Within DFT-PBE, cubic LiTaCoGa (F-43m) is found to have a formation energy of -0.3 eV per atom.

Within r2SCAN+rVV10, KNaPbCl6 (P21) is found to have a formation energy of -1.5 eV per atom.